First-principles data

Q: What does r2SCAN+rVV10 give for (1-ethyl-1,4-cyclohexadiene)(ethylbenzene)ruthenium adsorbed on a-InGaZnO4 (6.9 OH/nm²) (1.16 nm² surface unit cell) (remark: crowded by its periodic images; one patch of a glass that a learned potential made; the slab has a lower form)?
A: The shortest distance from the molecule's Ru to the surface's H is 2.64 Å, the relative lengthening of the molecule's most elongated Ru-C bond upon adsorption is 4 % and the q_Bader of the adsorbed molecule is 0.05 e.